DFT results

perovskite cell of 8 CaTiO3 units with co-substitution of 1 Ca by Na and 1 Ti by Ta, single SQS, zero stress, space group P1, pseudocubic axes with a ≤ b ≤ c by GGA-PBEsol (remark: not checked against measurements; the perovskite cell's tilts and polarity may come from its cation order) -> average M–X–M angle between connected octahedra 153.7 degrees, largest cell-angle deviation Δθ_max from 90° 1.1 degrees